monoclinic ScAl$_2$SbTe$_6$ (Pm, monoclinic) was studied in r2SCAN+D3, where its ρ equals 5.12 g/cm^3 and its energy above the convex hull of competing phases equals 33 meV/atom.

Hg6B8O15 (P2/c) (compare: mixture) was studied in RPBE, where its GGA-RPBE energy gap equals 3.24 eV.

Within DFT-PBEsol, tetragonal ScZrCuZn (P4/nmm, tetragonal) is found to have a volume per atom of 17 A^3/atom.

K2B6H6 (Fm-3m) was studied in DFT-r2SCAN, where its magnetic moment equals 0.0 μB/atom.